{"compound": "cubic TcCs2Br6(110) slab", "space_group": "Fm-3m", "system": "3.7 Å thin film", "method": "GGA-PBEsol", "DOS near E_F (about ±0.2 eV) [states/eV per atom]": 1.774}
{"compound": "Ta4Ir", "space_group": "I4/m", "system": "(100) surface, 10.7 Å film", "method": "r²SCAN", "DOS near E_F (about ±0.2 eV) [states/eV per atom]": 0.902}
{"compound": "Zr5Rh4Cu", "space_group": "P4/mmm", "system": "(110) surface, 4.6 Å film", "method": "GGA-PBEsol", "DOS near E_F (about ±0.2 eV) [states/eV per atom]": 0.899}
{"compound": "orthorhombic Pt6MnTi5(001) slab", "space_group": "Immm", "system": "17.6 Å thin film", "method": "r²SCAN+rVV10", "remark": "doubtful", "DOS near E_F (about ±0.2 eV) [states/eV per atom]": 0.728, "spin polarization around the Fermi energy [%]": -1.42, "largest on-site spin moment [μB]": 4.062}
{"compound": "tetragonal Ga2AgPtSr(100) slab", "space_group": "P4/nmm", "system": "8.8 Å thin film", "method": "HSE12s", "remark": "doubtful", "DOS near E_F (about ±0.2 eV) [states/eV per atom]": 0.487}
{"compound": "tetragonal CoLaSi3(100) slab", "space_group": "I4mm", "system": "8.3 Å thin film", "method": "WC", "DOS near E_F (about ±0.2 eV) [states/eV per atom]": 0.520}
{"compound": "orthorhombic Cr5V(010) slab", "space_group": "Cmmm", "system": "6.0 Å thin film", "method": "r²SCAN", "DOS near E_F (about ±0.2 eV) [states/eV per atom]": 1.130}
{"compound": "hexagonal Ru3Cr(0001) slab", "space_group": "P6_3/mmc", "system": "8.4 Å thin film", "method": "MGGAC", "DOS near E_F (about ±0.2 eV) [states/eV per atom]": 1.061}
{"compound": "cubic In2Ir(110) slab", "space_group": "Fm-3m", "system": "4.5 Å thin film", "method": "optB88-vdW", "DOS near E_F (about ±0.2 eV) [states/eV per atom]": 0.601}
{"compound": "orthorhombic SnWS4", "space_group": "Pmmn", "system": "two-dimensional crystal, 4-layer stack", "method": "rVV10", "DOS near E_F (about ±0.2 eV) [states/eV per atom]": 0.372}
{"compound": "cubic AlZnAuSc(110) slab", "space_group": "F-43m", "system": "9.1 Å thin film", "method": "MGGAC", "DOS near E_F (about ±0.2 eV) [states/eV per atom]": 0.396}
{"compound": "ScCoGe", "system": "(10-10) film, about 11 Å thick (on the ordered crystal's own axes), with Hf for the outermost Sc", "method": "DFT-LDA", "DOS near E_F (about ±0.2 eV) [states/eV per atom]": 0.793}
{"compound": "AlZn2Y3Mg3", "system": "(10-10)-oriented film, thickness t ≈ 13 Å (ordered-cell indices), Dy substitution at the outermost Y sites", "method": "GGA-PBEsol", "DOS near E_F (about ±0.2 eV) [states/eV per atom]": 1.452, "spin polarization around the Fermi energy [%]": -47.71, "largest on-site spin moment [μB]": 4.537}
{"compound": "YbFe4Ge2", "space_group": "P42/mnm", "system": "(100) surface, 7.1 Å film", "method": "PBEsol+SOC", "remark": "4f moments left out", "DOS near E_F (about ±0.2 eV) [states/eV per atom]": 1.008, "largest on-site spin moment [μB]": 2.102, "maximum magnitude of the site-projected orbital moment [μB]": 0.069}
{"compound": "In2CoNiSb2", "space_group": "R3m", "method": "MGGAC", "DOS near E_F (about ±0.2 eV) [states/eV per atom]": 0.283}
{"compound": "Ca2PdAu", "space_group": "Fm-3m", "system": "(110) surface, 7.5 Å film", "method": "GGA-PBEsol", "remark": "doubtful", "DOS near E_F (about ±0.2 eV) [states/eV per atom]": 0.447}
{"compound": "tetragonal Zn2PdCo(110) slab", "space_group": "P4/mmm", "system": "6.2 Å thin film", "method": "GGA-PBEsol", "DOS near E_F (about ±0.2 eV) [states/eV per atom]": 1.023, "spin polarization around the Fermi energy [%]": -65.54, "largest on-site spin moment [μB]": 1.236}
{"compound": "LaPdAuSn2", "space_group": "P4/nmm", "system": "(100) surface, 6.9 Å film", "method": "HSE12", "DOS near E_F (about ±0.2 eV) [states/eV per atom]": 0.479}
{"compound": "AgInBi", "space_group": "Immm", "method": "MS1", "DOS near E_F (about ±0.2 eV) [states/eV per atom]": 0.406}
{"compound": "rhombohedral AgAu2RhSc4(11-20) slab", "space_group": "R-3m", "system": "4.7 Å thin film", "method": "HSE03", "DOS near E_F (about ±0.2 eV) [states/eV per atom]": 0.720}
{"compound": "tetragonal NiPt2Co(110) slab", "space_group": "P4/mmm", "system": "7.5 Å thin film", "method": "GGA-PBEsol", "DOS near E_F (about ±0.2 eV) [states/eV per atom]": 1.322, "spin polarization around the Fermi energy [%]": -47.70, "largest on-site spin moment [μB]": 1.980}
{"compound": "monoclinic Ag2Ca3Ge4(010) slab", "space_group": "C2/m", "system": "4.4 Å thin film", "method": "GGA-PBEsol", "DOS near E_F (about ±0.2 eV) [states/eV per atom]": 0.562}
{"compound": "ScGe", "space_group": "Pnma", "system": "(001) surface, 5.4 Å film", "method": "WC", "DOS near E_F (about ±0.2 eV) [states/eV per atom]": 0.963}
{"compound": "tetragonal Cu3YSr2O6(101) slab", "space_group": "P4/mmm", "system": "7.1 Å thin film", "method": "r²SCAN+D3(BJ)-ATM", "DOS near E_F (about ±0.2 eV) [states/eV per atom]": 0.373}